DFT results

## tetragonal In$_{2}$SbF (space group P4/nmm)
PBE+D3 results
density of states within about 0.2 eV of the Fermi level: 0.393 states/eV per atom

## trigonal PtCoPd (space group P3m1)
LDA results
density of states within about 0.2 eV of the Fermi level: 1.133 states/eV per atom
mean Fermi velocity: 3.625 10⁵ m/s
spin polarisation near the Fermi level: -64.77 %
largest spin moment on one atom: 2.040 μB

## GaInN2 (space group R-3m), on the lattice of ScInN2
PBE results
remark: doubtful
density of states within about 0.2 eV of the Fermi level: 0.042 states/eV per atom

## orthorhombic WNbO$_{4}$ (space group Cmmm), at the lattice parameters of WTiO$_{4}$
PBEsol results
density of states within about 0.2 eV of the Fermi level: 0.507 states/eV per atom

## cubic trinickel aluminide (Ni$_{3}$Al) (space group Fm-3m), at the lattice parameters of Ni$_{3}$Sn
LAK results
remark: doubtful
density of states within about 0.2 eV of the Fermi level: 1.192 states/eV per atom
spin polarisation near the Fermi level: -59.17 %

## orthorhombic Zr$_{2}$TiTaSi$_{4}$ (space group Pmm2)
LDA results
density of states within about 0.2 eV of the Fermi level: 0.448 states/eV per atom

## cubic cobalt monophosphide (CoP) (space group Fm-3m)
PBEsol results
density of states within about 0.2 eV of the Fermi level: 0.913 states/eV per atom
mean Fermi velocity: 4.359 10⁵ m/s
energy relative to the Pnma structure: 584.6 meV/atom

## monoclinic TiIrSi$_{2}$ (space group P2$_{1}$/m)
PBE+SOC results
density of states within about 0.2 eV of the Fermi level: 0.554 states/eV per atom

## rhombohedral ordered InTe$_{0.5}$S$_{0.5}$ (space group R-3m), at p = 1.5 GPa
PBE results
density of states within about 0.2 eV of the Fermi level: 0.502 states/eV per atom
mean Fermi velocity: 7.050 10⁵ m/s

## cubic La$_{2}$RuAlO$_{6}$ (space group Fm-3m)
PBE results
density of states within about 0.2 eV of the Fermi level: 0.349 states/eV per atom
spin polarisation near the Fermi level: -55.60 %
largest spin moment on one atom: 0.651 μB

## K2AgFeH6 (space group P4/mmm)
PBEsol results
density of states within about 0.2 eV of the Fermi level: 0.484 states/eV per atom
spin polarisation near the Fermi level: -80.58 %
largest spin moment on one atom: 2.148 μB

## LaPd2Ge2 (space group I4/mmm), on the lattice of CaPd2Ge2
PBEsol results
density of states within about 0.2 eV of the Fermi level: 0.556 states/eV per atom
Drude plasma energy (mean over directions): 5.086 eV
Drude plasma energy (in the basal plane): 4.375 eV
Drude plasma energy (along c): 6.270 eV
resistivity times mean free path, ρλ (mean over directions): 11.66 10⁻¹⁶ Ω m²
resistivity times mean free path, ρλ (in the basal plane): 14.43 10⁻¹⁶ Ω m²

## tetragonal La$_{2}$BiAlO$_{6}$ (space group P4/mmm)
AM05 results
density of states within about 0.2 eV of the Fermi level: 0.320 states/eV per atom

## monoclinic Ni$_{3}$Te$_{2}$ (space group P2$_{1}$/m), ε$_{biax}$ = +1% in the (001) plane
LDA results
density of states within about 0.2 eV of the Fermi level: 0.830 states/eV per atom

## hexagonal FeIr$_{2}$Ni (space group P-6m2), at the lattice parameters of FeCo$_{2}$Ni
PBEsol results
remark: doubtful
density of states within about 0.2 eV of the Fermi level: 1.122 states/eV per atom

## trigonal HfW$_{2}$CN$_{2}$ (space group P3m1), at p = 9 GPa
r2SCAN results
density of states within about 0.2 eV of the Fermi level: 0.397 states/eV per atom

## trigonal AlSn (space group P3m1)
LDA results
density of states within about 0.2 eV of the Fermi level: 0.473 states/eV per atom

## orthorhombic Ti$_{3}$CoPd$_{2}$Ge$_{3}$ (space group Amm2)
PBE results
density of states within about 0.2 eV of the Fermi level: 0.774 states/eV per atom

## orthorhombic Zr$_{2}$NiZnGe$_{2}$ (space group Immm), ε$_{biax}$ = -0.8% in the (010) plane
PBEsol results
density of states within about 0.2 eV of the Fermi level: 0.418 states/eV per atom
energy relative to the unstrained cell: 1.906 meV/atom
mean in-plane stress, positive in tension: -2.231 GPa

## cubic ScPdSn (space group F-43m), at the lattice parameters of ThPdSn
LDA results
density of states within about 0.2 eV of the Fermi level: 1.060 states/eV per atom
mean Fermi velocity: 3.030 10⁵ m/s

## rhombohedral ReSTe (space group R3m)
r2SCAN+rVV10 results
density of states within about 0.2 eV of the Fermi level: 0.716 states/eV per atom
mean Fermi velocity: 3.359 10⁵ m/s

## B1 zirconium nitride
PBEsol results
density of states within about 0.2 eV of the Fermi level: 0.324 states/eV per atom
mean Fermi velocity: 10.42 10⁵ m/s

## Hf4CN (space group I-4m2), -1.5% biaxial strain in the (001) plane
PBEsol results
density of states within about 0.2 eV of the Fermi level: 0.372 states/eV per atom
mean in-plane stress, positive in tension: -7.032 GPa

## trigonal WHfTe$_{4}$ (space group P3m1)
rev-vdW-DF2 results
density of states within about 0.2 eV of the Fermi level: 0.341 states/eV per atom